one N2 molecule on free-standing monolayer h-BN with a four-atom pore (one N and its three nearest neighbours) whose 6 edge atoms are each terminated by one H (at the equilibrium physisorption geometry) was studied in r2SCAN+rVV10, where its centre-of-mass distance to the sheet's mid-plane equals 2.49 Å, its in-plane separation between the molecular center of mass (COM) and the center of the defect equals 1.95 Å, its tilt angle θ between the molecular axis and the 2D sheet's normal equals 63 °, its net molecular charge (Bader) equals -0.01 e, its shortest N(molecule)–H(sheet) distance equals 2.68 Å and its shortest N(molecule)–B(sheet) distance equals 3.32 Å.